Calculated properties

| Compound | System | Functional | Remark | Result |
|---|---|---|---|---|
| bare amorphous HfO₂ substrate | reaction Ru(tmm)(CO)3 → Ru(tmm)(CO)2* + CO (Ru(tmm)(CO)3 = tricarbonyl(trimethylenemethane)ruthenium), surface cell area 1.19 nm² | ωB97M-V//r²SCAN+rVV10 | not checked against measurements; one patch of a glass that a learned potential made | reaction energy from the separated reactants to the adsorbed products -0.86 eV; net reaction energy with reactants and products at infinite separation -0.47 eV; ΔE_des (gaseous product) 0.39 eV |
| dried amorphous SiO2, with strained, exposed Si and 1.4 free OH per nm² | reaction [C4H9S]* + Ru(EtCp)2 → EtCp* + [C4H9S]Ru(EtCp) (Ru(EtCp)2 = bis(ethylcyclopentadienyl)ruthenium) at a full inhibitor layer of butanethiol (bound by BuSH → C4H9S* + H*; 0.7 per nm²), 1.45 nm² cell | ωB97M-V//r²SCAN+rVV10 | not checked against measurements; one patch of a glass that a learned potential made; the slab has a lower form | reaction energy from the separated reactants to the adsorbed products 1.03 eV; net reaction energy with reactants and products at infinite separation 2.49 eV |